DFT results

Crystal	Symmetry	Functional	Result
Cu4SSeTe2	P3m1, #156	MACE-MPA-0 (machine-learned potential)	lowest zone-center optical phonon frequency (negative if imaginary) 32.46 cm-1
Pt3S4Se2	C2/m, #12	optB88-vdW	calculated band-gap energy 0.3 eV